First-principles data

crystal  symmetry  case  method  remark  result
Hf(NH3)Br* → Hf(HBr)(NH2)* on Hf/N-terminated HfN(100)  -  -  r2SCAN+rVV10//rev-vdW-DF2  the same calculation in rev-vdW-DF2 missed its lab check; the path's real top is probably higher; only an estimate, as no saddle converged; a reactant or product has no intact minimum  activation barrier relative to the adsorbed reactant 1.84 eV
a shorted capacitor of wurtzite Al0.67Sc0.33N (0001) between Ti-ended TiN(111) electrodes  -  8 cation planes thick, ordered alloy with zigzag chains of the rarer cation, rock-salt TiN strained to fit the film, abrupt single-domain model, with 1/3 N removed and 1/3 O added for each outermost cation at its top interface, polarized toward the top interface  PBEsol on r2SCAN+rVV10 geometries  not checked against measurements; the electrode is strained by up to 5.6%  top-interface n-type SBH change from its stoichiometric value -0.86 eV
bare NiSi(010), in the setting Pnma, whose b is the shortest axis  -  C atom (bonded to O and Co) of intact adsorbed CoCp(CO)2, coverage 0.89 per nm²  r2SCAN ΔSCF on r2SCAN+rVV10 geometries  not checked against measurements; the thin slab distorts; the surface is metastable, as it has a lower form; partly dissociated, with a bond stretched by over 18%  vacuum-referenced C 1s binding-energy shift ΔE_b (adsorbate-free work function φ added) from C attached to O and Co in gaseous (η⁵-C₅H₅)Co(CO)₂ -2.23 eV; initial-state part of the C 1s shift (relative to C bonded to O and Co in gaseous CoCp(CO)2, after adding the adsorbate-free surface's work function) 0.32 eV; final-state (screening) part of the C 1s shift (relative to C bonded to O and Co in gaseous CoCp(CO)2, after adding the adsorbate-free surface's work function) -2.55 eV
α-cristobalite SiO2(101) with 4.9 single silanols per nm²  -  band of the Si-O stretch of O bonded to Si and Zn (mixed with the Zn-O stretch of O bonded to Si and Zn; one mode per cell) at the reacting site before the step Zn-O-H* + HfCl4 → Zn-O-HfCl3* + HCl (earlier: ZnMe2 binds at O-H and loses Me as CH4, then H2O replaces the grafted group's Me with OH, releasing CH4), 1.6 nm² cell  PBEsol  not checked against measurements  IR band intensity per simulation cell (electric field along the surface normal) 140 km/mol
bimolecular gas-phase exchange HfI4 + SiCl4 → HfClI3 + SiCl3I  -  -  transition-state theory with Eckart tunneling on PBE0-D3(BJ)//ωB97X-D3(BJ)  not checked against measurements  log10 of the high-pressure-limit rate constant (cm³ molecule⁻¹ s⁻¹) at 100 °C -28.0; log10 of the high-pressure-limit rate constant (cm³ molecule⁻¹ s⁻¹) at 200 °C -25.2; log10 of the high-pressure-limit rate constant (cm³ molecule⁻¹ s⁻¹) at 300 °C -23.3; log10 of the high-pressure-limit rate constant (cm³ molecule⁻¹ s⁻¹) at 400 °C -22.0
rutile SnO2  -  Ca_Sn, charge +1, spin 3/2, about Cs symmetry, nucleus: Sn with 6 O at 1.97 to 2.14 Å, 2.14 Å from the atom with the most spin  HSE06  the ground state is unsure; the isotropic part lacks core polarization  isotropic component of the tin-119 hyperfine tensor 37.2 MHz; ¹¹⁹Sn dipolar hyperfine coupling T (A∥ = a_iso + 2T) 1.85 MHz
Au(001) top electrode / P4mm BaTiO3(001) / SrO-terminated SrRuO3(001) bottom electrode stack under short-circuit conditions  -  N = 17 cation planes, TiO2 termination, cubic-perovskite SrRuO3 and fcc Au strained into registry with the film, abrupt monodomain model, down-polarized  PBEsol on r2SCAN+rVV10 geometries  not checked against measurements; sensitive to the k-mesh; a band edge is near the Fermi level in r2SCAN+rVV10, so carriers may spill into the film  out-of-plane electric field E_z inside the film (negative if antiparallel to P) -0.3 MV/cm
cubic Y2O3  Ia-3  Al on Y's site next to Ge on Y's site, charge +1, C1 symmetry, local vibrational mode: the only one found about its light atoms, mostly of atoms other than the defect's Al  r2SCAN  its lab check passed, but had no case like this; may lie within the host's longitudinal optical band  harm. freq. 637 cm^-1
hexagonal GeO2  -  N_O-Al_Ge, most stable configuration of each charge state  HSE06  the supercell may bias an open shell's anisotropy; not checked against measurements  dE_f/dε for biaxial strain in the (001) plane, tension positive, q = 0 -40 meV/%; lowest slope of formation energy vs. tensile strain among defect orientations, uniaxial stress along [100], charge 0 -32 meV/%; rate of change of the formation energy with uniaxial-stress tensile strain along [100], q = 0, highest value over orientations 9 meV/%
transition state for O penetration into the Si-terminated ZrSi2(021) surface  -  axes c < a < b, the most weakly bound atom of an adsorbed layer of 4.9 O atoms/nm² (3 per cell), with the others left on the surface, between its most stable site up to 2.58 Å deep and that 2.58 to 5.16 Å deep  rev-vdW-DF2  -  O local-mode frequency, lower of two normal to the migration path, host frozen 244 cm^-1; frequency ν of the stiffer of the two O vibrations perpendicular to the diffusion path, host held fixed 730 cm^-1
a-In-Ga-O (cation ratio In:Ga = 2:1)  -  O atom (of a hydroxyl; neighbours In at 2.19 Å (which has 6 O), In at 2.34 Å (6 O), In at 2.49 Å (6 O); H at 0.979 Å; 0.98 Å from the defect) at interstitial H (charge +1; as a hydroxyl; nearest metals In at 2.5 Å, In at 2.7 Å, In at 2.7 Å, In at 2.8 Å and In at 2.9 Å)  r2SCAN  not checked against measurements; a learned potential made the glass; without the cell's charged background, about 0.2 eV higher per unit of positive charge; with the core hole its sign may differ  initial-state O 1s core-level binding energy shift relative to the O average in the defect-free film 0.77 eV; initial-state oxygen 1s core-electron binding energy minus that of the same atom without the defect 1.47 eV
reaction CoCp(CO)2* → Co(CO)2* + (Cp)* on Si-terminated CoSi2(111) precovered with 6.1 Co per nm²  -  surface cell area 1.49 nm²  harmonic transition-state theory on RPBE//rev-vdW-DF2  an adsorbed state may be short-lived; it may split as it lands; may be too fast, as any rise to the separated fragments isn't counted; DFT didn't follow the whole path  log10 k_fwd (s⁻¹) at 200 °C 6.2; log10 k_fwd (s⁻¹) at 300 °C 7.5; log10 k_fwd (s⁻¹) at 400 °C 8.5
Si3 Ti5  P6_3/mcm, #193  chlorine trapped by the titanium vacancy, lowest-energy Ti site, Cl with 5 Ti neighbours, energy includes V_Ti formation, referenced to gaseous Cl2 and elemental Ti  RPBE on rescaled r2SCAN geometries  not checked against measurements; a site further from the vacancy may bind it more  solution energy without ZPE correction 1.54 eV; solution energy including r2SCAN zero-point energy 1.58 eV
Al1 N1  -  N_i-N_i, charge +1, spin 1/2, about C1 symmetry, nucleus: Al with 5 N at 1.78 to 2.28 Å, 2.28 Å from the atom with the most spin  DD-PBE0 on HSE06 geometries  the isotropic part lacks core polarization  isotropic component of the aluminum-27 hyperfine interaction 20.6 MHz; axial part b of the aluminum-27 hyperfine interaction (A∥ = A_iso + 2b) 1.95 MHz
amorphous indium gallium zinc oxide with an atomic ratio of In:Ga:Zn = 2:1:3  -  O atom (bonded to 1 In and 2 Zn; to 1 In and 3 Zn without the defect; 3.08 Å from the defect) at an O vacancy (charge 0; the missing O was bonded to 2 In and 2 Zn; nearest metals In at 1.3 Å, Zn at 2.1 Å, In at 2.4 Å, Zn at 3.1 Å and Zn at 3.1 Å)  HSE06 on r2SCAN geometries  such values missed their lab check; a learned potential made the glass  ¹⁷O quadrupolar coupling constant C_Q 4.98 MHz
aqueous conversion of [Ti(C6H5O3)(OH)(H2O)3]²⁺ (distorted octahedral, singlet, ligand bound by 1 carbonyl O and 1 phenolic O) to [TiO(C6H6O3)(H2O)4]²⁺ (octahedral, singlet, ligand bound by 1 phenolic O, protonated at carbonyl O)  -  balanced by liquid water; ligand, in any protonation state: maltolate  ωB97M-V/SMD//B3LYP-D4 with no outer waters  not checked against measurements  standard Gibbs energy difference (products − reactants) at 25 °C 9.4 kJ mol⁻¹
dissociation of adsorbed CH3CH2I into adsorbed C2H5 and I on CH2CHCH2-precovered Ru(0001) (2.9 CH2CHCH2 per nm²)  -  surface cell area 1.02 nm²  r2SCAN+rVV10//rev-vdW-DF2  not checked against measurements  ΔE_rxn (species adsorbed separately) -1.89 eV
HF/H3O⁺-mediated cleavage of the Ti–N bond in aqueous solution (oxidised titanium nitride surface modelled as a TiF3-NHTi(OH)3 cluster)  -  3 additional explicit water molecules, 1 M preassociated etchant, incoming ligand binds to the metal first  ωB97M-V/C-PCM//B3LYP-D4  this method missed its lab check; in ωB97M-V/SMD it lies below a neighboring minimum, so is no barrier from that side; includes the metal's uptake of water; the metal may hold too few waters; forms with a further bridge, which can be much lower, were left out  free energy of the hydrogen-transfer transition state TS2 with respect to the isolated reactants at 25 °C -88.3 kJ mol⁻¹
HfZrO4  Pc  C on O's site next to W on Hf's site, polar orthorhombic phase, Hf and Zr in alternate (001) planes, charge +1, spin 1/2, on the O site with 2 Hf and 1 Zr at a mean 2.11 Å, about C1 symmetry, nucleus: O with 1 Hf at 2.14 Å, 2 Zr at 2.17 to 2.30 Å, 1 W at 2.18 Å and 1 O at 2.44 Å, 2.59 Å from the atom with the most spin  r2SCAN on HSE06 geometries  this charge is never the stable one; in a test radical the isotropic part was over 25% off the all-electron value  ¹⁷O A_iso -35.0 MHz; ¹⁷O anisotropic hfi parameter (A∥ − a)/2 -11.2 MHz
bare Ir(111)  -  C atom (in CO; bonded to O, and to Ir of the surface) of the adsorbed product of the step Ni(CO)4 → Ni(CO)3* + CO*, coverage 0.98 per nm²  r2SCAN on r2SCAN+rVV10 geometries  the product may have lower forms  C Bader charge (ground state) 1.00 e; QTAIM charge of C in the presence of the core hole, including the hole's charge 0.31 e; increase in the adsorbate's Bader electron population with the core hole (an overestimate of the charge transfer) 1.13
monoclinic HfO2  -  V_O-Lu_Hf, charge -1, on the O site with 4 Hf at 2.14 to 2.25 Å, atom: O with 2 Hf at 2.00 to 2.08 Å and 1 Lu at 2.16 Å, 2.2 Å from the defect  r2SCAN  the vacancy's electrons may be shared out unevenly  net Bader charge on O in the ground state -1.31 e; shift in the QTAIM atomic charge of O from its value in the defect-free crystal -0.01 e
YF3(010)  -  ligand transfer F* + TiCl4 → Cl* + TiFCl3, which hands Cl to a top Y atom (originally bonded to 8 F), 1.66 nm² surface cell  transition-state theory on r2SCAN+rVV10  this method missed its lab check on barriers; a higher saddle may lie on the way; a lower path may exist; the products lie above the transition state; the saddle may be that of another motion  log10 of the gas-surface reaction rate per open site in s⁻¹ at 1 Torr and 250 °C, gas phase as the initial state 4.2; log10 of the gas-surface reaction rate per open site in s⁻¹ at 1 Torr and 350 °C, gas phase as the initial state 3.7; log10 of the unimolecular rate constant in s⁻¹ at 150 °C, adsorbed state to transition state 4.9; log10 of the unimolecular rate constant in s⁻¹ at 250 °C, adsorbed state to transition state 6.4; log10 of the unimolecular rate constant in s⁻¹ at 350 °C, adsorbed state to transition state 7.4
gas-phase dissociative electron attachment e⁻ + ScCp2H → ScCpH + Cp⁻  -  -  r2SCAN-D4//ωB97X-D3(BJ)  not checked against measurements  0 K thermochemical limit for the reaction 2.69 eV
gaseous AlH3(NCMe)  -  name: (acetonitrile)trihydridoaluminium  binary-encounter-Bethe (BEB) theory on G0W0 levels//ωB97X-D3(BJ)  not checked against measurements  total electron ionization cross section at 70 eV 10.9 Å²; total electron ionization cross section at 100 eV 10.3 Å²; total electron ionization cross section at 200 eV 7.91 Å²; total electron ionization cross section at 500 eV 4.53 Å²; total electron ionization cross section at 1000 eV 2.72 Å²